r2SCAN shifted to the HSE06 gap gives strontium metaphosphate (SrP2O6) in P2_1 an onset of direct absorption at 1 per μm of 8.20 eV, a calculated onset above band gap of 0.54 eV, an onset of direct absorption at 10 per μm of 9.48 eV, a direct absorption at 589 nm of 0.00 per μm and an efficiency of an ideal solar cell 0.5 μm thick by direct absorption of 0.0 %.
r2SCAN+U shifted to the HSE06 gap gives Ni2CaTl3F9 in P-3m1 an onset of direct absorption at 1 per μm of 5.24 eV, a calculated onset above band gap of 0.15 eV, an onset of direct absorption at 10 per μm of 5.42 eV, a direct absorption at 589 nm of 0.00 per μm and an efficiency of an ideal solar cell 0.5 μm thick by direct absorption of 0.0 %.